Computed values

r²SCAN predicts that MnPd8Al2 in Immm has a formation energy of -0.56 eV/atom.

r²SCAN predicts that K$_{2}$Ag$_{2}$TeO$_{6}$ in #12 has a formation energy of -1.03 eV/atom.

r²SCAN predicts that Sc$_{2}$CoAuC in #123 has a formation energy of -0.62 eV/atom.

r²SCAN gives YIrPdIn in #216 a formation energy of -0.72 eV/atom.

r²SCAN gives Li$_{2}$SrSe$_{2}$ in #164 a formation energy of -1.80 eV/atom.

r2SCAN+rVV10 predicts that Sr$_{3}$GeCl$_{2}$ in #71 has a formation energy of -1.77 eV/atom.

r²SCAN gives Ca2Pd4Ga3Al in P-4m2 a formation energy of -0.78 eV/atom.

r²SCAN predicts that Ti3AlN in Cmcm has a formation energy of -1.09 eV/atom.

r2SCAN+U predicts that CoVAsO$_{6}$ in #163 has a formation energy of -1.71 eV/atom.

r²SCAN gives Sc$_{12}$ZrIn$_{3}$ in #123 a formation energy of -0.25 eV/atom.

r2SCAN+rVV10 gives K$_{2}$Hf$_{2}$S$_{5}$ in #15 a formation energy of -1.73 eV/atom.

r2SCAN+U predicts that Ba$_{2}$YCo$_{2}$F$_{11}$ in #145 has a formation energy of -3.54 eV/atom.

r2SCAN+rVV10 predicts that C14H17N5OS2Zn in P-1 has a formation energy of -0.09 eV/atom.

r²SCAN predicts that LuOF in #14 has a formation energy of -4.15 eV/atom.

r2SCAN+rVV10 predicts that Tl$_{3}$Mn$_{2}$VTe$_{6}$ in #12 has a formation energy of -0.45 eV/atom.

r2SCAN+U gives K$_{2}$PuI$_{4}$Cl$_{2}$ in #12 a formation energy of -1.64 eV/atom.